| crystal | space group | case | functional | remark | result |
|---|---|---|---|---|---|
| ferroelectric t-BaTiO3(001) (P4mm) between (001)-oriented platinum plates with no voltage across them | - | 9 cation planes thick, ending in TiO2, fcc Pt strained to fit the film, abrupt single-domain model, polarity named as it started | PBEsol on r2SCAN+rVV10 geometries | not checked against measurements; the film is so thin that its interfaces distort its middle; the film lost most of its polarization as it relaxed; carriers spilled into the film in r2SCAN+rVV10, so barriers and fields reflect a pinned band edge, not the interface | E_z in the film (+z along the out-of-plane polarization) -0.3 MV/cm |
| α-quartz SiO2(0001) with 9.7 geminal silanols per nm² | - | surface O atom (bonded to H and Si, and to Ga of the adsorbate; donating an H bond to O; 0.2 Å below the adsorbate-free surface's top heavy atom) beside intact adsorbed GaMe3, coverage 0.70 per nm² | r2SCAN+rVV10 | - | r(O-H) 0.99 Å; r(O-Si) 1.63 Å; oxygen–gallium bond distance to the adsorbate 2.23 Å; H···O distance of the donated hydrogen bond 1.69 Å |
| reaction cyclo[CH2CH2CH2CH2CH2]* → cyclo[CH2CH2CH2CH2CH]* + H* on Si-terminated hexagonal MoSi2(10-11) | - | - | RPBE//rev-vdW-DF2 | the barrier may be too low, as DFT didn't follow the whole path; the reactant is unbound in this method, so this means little | E_TS − E_IS, with the adsorbed reactant as initial state 1.80 eV |
| amorphous InGaZnO4 | - | O atom (of a hydroxyl; neighbours Zn at 1.94 Å (which has 4 O), In at 2.15 Å (5 O), In at 2.30 Å (5 O); H at 1.016 Å; 1.02 Å from the defect) at interstitial H (charge +1; as a hydroxyl; nearest metals In at 2.5 Å, Ga at 2.5 Å, Zn at 2.5 Å, In at 2.5 Å and In at 3.0 Å) | DFT-r2SCAN | such values missed their lab check; a learned potential made the glass; the sign means little, as η is near 1 | nuclear quadrupole coupling constant C_Q of ¹⁷O 3.72 MHz; asymmetry parameter η of the electric field gradient tensor 1 |
| SiMe3Cl adsorbed on bare GaN(10-10) | - | coverage 1.01 per nm², reacted: split into SiC2H6Cl (on Ga and N) and CH3 (on Ga), 1 Si-C bond opened | ωB97M-V//r2SCAN+rVV10 | not checked against measurements; other products may be lower | reactive adsorption energy E_ads vs. gas-phase adsorbate (more negative = stronger binding) -2.94 eV |
| gaseous Al2Me6 | - | name: trimethylaluminium dimer | B2GP-PLYP-D3(BJ)//ωB97X-D3(BJ) | - | vertical ionization potential 9.56 eV; adiabatic ionisation potential (AIP) 8.39 eV |
| amorphous In-Ga-Zn oxide (In:Ga:Zn = 1:2:1) | - | O atom (bonded to 1 In and 2 Ga; 2.74 Å from the defect) at interstitial H (charge -1; as a hydroxyl; nearest metals Ga at 2.4 Å, Zn at 2.5 Å, Zn at 2.5 Å, In at 2.6 Å and Ga at 2.8 Å) | DFT-r2SCAN | not checked against measurements; a learned potential made the glass; metals trap two of the electrons, and in HSE06 such forms are almost never as stable as charge +1; without the cell's charged background, about 0.2 eV higher per unit of positive charge; with the core hole its sign may differ | O 1s XPS binding energy shift (initial-state approximation) referenced to the mean of all O sites in the defect-free film -0.01 eV; initial-state O 1s core-level binding energy shift relative to the same atom in the defect-free structure 0.13 eV |
| β-Si3N4 | P63/m | Mg on Si's site next to Si on N's site, charge -2, C1 but nearly Cs symmetry, local vibrational mode: the 4th highest of 4 found about its light atoms, mostly of atoms other than the defect's Mg, in a phonon gap | DFT-r2SCAN | further local modes may be missing | fractional contribution of a nearby silicon atom to the kinetic energy of the mode (3rd highest of 3 such contributions) 0.02 |
| gaseous tetracarbonylnickel (Ni(CO)4) | - | C atom (bonded to O and Ni; one of 4 alike), isolated molecule | r2SCAN on r2SCAN+rVV10 geometries | - | Bader charge on C in the ground state 1.02 e; Bader charge of C with the core hole (hole charge included) 0.53 e |
| F on O's site in amorphous Ga-Zn oxide (Ga:Zn = 5:1) | - | at an O site originally bonded to Ga at 1.87 Å, Ga at 1.93 Å, Ga at 1.95 Å | HISS | a learned potential made the glass; not checked against measurements; one site in one model; includes a lasting rearrangement of the glass | reaction energy ΔE for V_O (charge 0) + ½F2 → filled site (charge +1) with E_F at the conduction band minimum (negative if favourable) -4.11 eV; reaction energy ΔE for V_O (charge +2) + ½F2 → filled site (charge +1) with E_F at the conduction band minimum (negative if favourable) -5.59 eV |
| O-doped wurtzite Al0.67Sc0.33N with O on 6.25% of anion sites and charge-compensating vacancies on 2.08% of cation sites | - | stress-free, Al31Sc16N45O3 SQS supercell, one configuration, monodomain | DFT-HSE06 | not checked against measurements | piezoelectric tensor component e33 2.36 C/m2; piezoelectric tensor component e31 -0.66 C/m2; piezoelectric tensor component e15 -0.23 C/m2; e31,f -2.09 C/m2 |
| amorphous indium gallium zinc oxide with an atomic ratio of In:Ga:Zn = 5:1:3 | - | 96 O atoms, defect-free, melt-quenched sample 1 | DFT-r2SCAN | not checked against measurements; a learned potential made the glass | one-sigma scatter of initial-state 1s BE shifts among O atoms 0.39 eV; minimum initial-state O 1s binding energy shift relative to the mean -0.89 eV; most positive initial-state O 1s chemical shift from the average binding energy of these oxygen atoms 1.18 eV |
| the intermediate in the aqueous cleavage of the Ge-Si bond of GeH2(SiH3)-SiH3 (a cluster model of SiGe) by F⁻ | - | 3 further explicit waters, etchant at 1 mol/L, direct path with no adduct; at this point: with the bond broken and a new group on the center | ωB97M-V/SMD//B3LYP-D4 | - | IAO charge on the central Ge atom 0.69 e; IAO partial charge of the leaving silicon atom -0.29 e |
| gas-phase dissociative electron attachment e⁻ + SnMe2I → SnMeI⁻ + CH3 | - | - | PBE0-D3(BJ)//ωB97X-D3(BJ) | not checked against measurements | thermochemical threshold at 0 K 0.02 eV |
| amorphous indium gallium zinc oxide with an atomic ratio of In:Ga:Zn = 2:1:1 | - | O atom (bonded to 2 In and 2 Zn at 1.98 to 2.31 Å), defect-free, melt-quenched sample 4 | DFT-r2SCAN | such values missed their lab check; a learned potential made the glass; the sign means little, as η is near 1 | nuclear quadrupole coupling constant C_Q of ¹⁷O -1.33 MHz; asymmetry parameter η of the electric field gradient tensor 0.96 |
| GaMe3 adsorbed on bare monoclinic HfO2(-111) | - | coverage 0.76 × 10¹⁴ cm⁻², molecular state | RPA+rSE@PBEsol//r2SCAN+rVV10 | not checked against measurements | binding energy to the surface (negative if bound) -1.56 eV |